First-principles data

## chalcopyrite CdGeP<sub>2</sub> [I-42d], point defect Pt<sub>Ge</sub>, sublattice concentration 1/8
HSE results
computed largest spacing between adjacent energy levels near the Fermi level: 0.607 eV
computed HOMO-LUMO gap: 0.000 eV
observed: undoped CdGeP2 (chalcopyrite, I-42d): band gap = 1.8 eV (298 K)

## τ-MnAl [P4/mmm], point defect W<sub>Mn</sub>, sublattice concentration 1/16
r²SCAN results
substitution energy: 0.9 eV

## VCo<sub>2</sub>NiSi<sub>5</sub> [P3m1], (11-20) facet, 7.5 Å thick film
SevenNet-0 (machine-learned potential) results
E<sub>surf</sub>: 1.4 J/m²

## HfTiTe4 [P2/m]
rev-vdW-DF2 results
density of states within about 0.4 eV of the Fermi energy: 0.466 states/eV per atom

## ordered CdS<sub>0.5</sub>Te<sub>0.5</sub> [Pmn2<sub>1</sub>], (100) facet, 13.1 Å thick film
PBEsol+D3 results
remark: doubtful: it includes the strain energy of another functional's geometry
E<sub>surf</sub>: 0.4 J/m²

## SrBiO<sub>2</sub>Br [P2<sub>1</sub>/m], (010) facet, 4.2 Å thick film
HSE results
ionisation energy: 6.8 eV

## HfMoN [P4/nmm], point defect O<sub>N</sub>, sublattice concentration 1/8
PBEsol+U results
density of states within about 0.4 eV of the Fermi energy: 0.366 states/eV per atom

## Hf3Ti3GeSi2 [P-62m], (10-10) surface, 12.1 Å film
HSE results
WF: 3.9 eV

## ordered In<sub>0.5</sub>Al<sub>0.5</sub>P<sub>0.5</sub>Sb<sub>0.5</sub> [P2<sub>1</sub>/m]
PET-OMAD-S (machine-learned potential) results
shear modulus (VRH average): 21.39 GPa
VRH-averaged elastic modulus E: 56.16 GPa
Hill-averaged Poisson ratio: 0.313
polycrystalline P-wave velocity: 3.796 km s⁻¹
speed of sound (shear waves, polycrystal): 1.981 km s⁻¹
Θ<sub>D</sub> (elastic): 234.0 K

## Ni3InBi [P-6m2]
PET-OMat-S (machine-learned potential) results
C<sub>44</sub>: 38.46 GPa
Hill-averaged Poisson ratio: 0.349
polycrystalline P-wave velocity: 4.026 km s⁻¹
speed of sound (shear waves, polycrystal): 1.937 km s⁻¹
Θ<sub>D</sub> (elastic): 253.6 K

## YScIn<sub>2</sub>N<sub>4</sub> [P2/m]
r²SCAN results
length of lattice vector a: 5.639 Å
lattice parameter b: 3.343 Å
c-axis lattice parameter: 5.785 Å

## Mg<sub>3</sub>BN<sub>3</sub> [P4/mmm], (110) facet, 8.7 Å thick film
TPSS results
electron affinity (EA): 3.0 eV

## Mg<sub>4</sub>IrPtAl<sub>2</sub> [P-6m2], (11-20) facet, 6.5 Å thick film
HSE results
WF: 4.0 eV

## Al8N4As3P [Cm]
GGA-PBEsol results
E<sub>form</sub>: -0.7 eV atom⁻¹

## ordered In<sub>0.25</sub>Ga<sub>0.75</sub>S [R3m]
r2SCAN+D3(BJ) results
length of lattice vector a: 3.653 Å
c-axis lattice parameter: 47.22 Å

## TiTa<sub>2</sub>Ge<sub>3</sub>Si<sub>3</sub> [C2]
GGA-PBEsol results
cell volume per atom: 15 A^3/atom

## SrRhZn, slab cut parallel to the (100) plane, about 9 Å thick, orientation given in the ordered crystal's axes, with cobalt in place of the outermost rhodium
rMS-RPBEl results
WF: 2.9 eV

## CdSn<sub>4</sub>Se<sub>5</sub> [I4/mmm], (110) facet, 11.8 Å thick film
GGA-PBEsol results
ionisation energy: 4.1 eV

## K<sub>2</sub>NaMnCl<sub>6</sub> [I4/m], point defect Ba<sub>K</sub>, sublattice concentration 1/6
GGA-PBEsol results
net μ<sub>spin</sub> per cell: 13 μ_B
largest local magnetic moment (spin contribution): 3.943 μ_B

## NiAu<sub>2</sub>Sn<sub>4</sub> [C2/m], (110) facet, 7.7 Å thick film
LDA results
density of states within about 0.2 eV of the Fermi energy: 0.488 states/eV per atom

## SrRuPb<sub>2</sub>O<sub>6</sub> [P2<sub>1</sub>/c], (001) facet, 4.1 Å thick film
vdW-DF-cx results
remark: doubtful: the gap is so narrow that the bands may be crossed or inverted
computed band gap E<sub>g</sub>: 0.1 eV

## ordered Ta<sub>1.5</sub>Nb<sub>0.5</sub>VC<sub>3</sub> [P4mm], neutral point defect Va<sub>V</sub> (site 2 of 2), periodic cell with 48 atoms
SCAN+rVV10 results
density of states within about 0.4 eV of the Fermi energy: 0.362 states/eV per atom

## MoGeSi [P4/mmm], (110) surface, 6.9 Å film
r²SCAN results
WF: 4.2 eV

## V<sub>2</sub>CoNiSi<sub>2</sub> [P-4m2], neutral point defect Co<sub>Si</sub>, periodic cell with 24 atoms
GGA-PBEsol results
average outward relaxation of the first-neighbor shell around the defect: 0.083 Å
maximum host-atom displacement: 0.094 Å

## W<sub>4</sub>SnS<sub>10</sub> [Cm]
HSE06+D3(BJ) results
computed band gap E<sub>g</sub>: 0.2 eV

## Ti<sub>6</sub>Sn<sub>2</sub>Pt [P-62m]
MGGAC results
density of states within about 0.4 eV of the Fermi energy: 0.913 states/eV per atom

## Zr2Co2Sn [P4/mbm], (100) surface, 10.6 Å film
HSEsol results
computed band gap E<sub>g</sub>: 0.0 eV

## Ni<sub>2</sub>Si, slab cut parallel to the (100) plane, around 8 angstroms thick, outermost nickel swapped out for palladium
HISS results
computed band gap E<sub>g</sub>: 0.0 eV

## V<sub>2</sub>W [Fd-3m]
r²SCAN results
density of states within about 0.4 eV of the Fermi energy: 0.584 states/eV per atom

## CaMg<sub>2</sub>Au<sub>2</sub> [P4/mmm], neutral point defect Au<sub>Ca</sub>, periodic cell with 30 atoms
r²SCAN results
remark: doubtful: the cell's symmetry or starting geometry may have kept it from a lower structure
average outward relaxation of the first-neighbor shell around the defect: -0.114 Å
maximum host-atom displacement: 0.128 Å

## VPd<sub>2</sub>Au<sub>2</sub> [I4/mmm], (110) facet, 5.9 Å thick film
GGA-PBEsol results
density of states within about 0.2 eV of the Fermi energy: 0.917 states/eV per atom

## Pt2NiCu9 [Cmmm], neutral Ni-on-Cu antisite (site 2 of 4), 24-atom cell
HSE results
density of states within about 0.4 eV of the Fermi energy: 0.343 states/eV per atom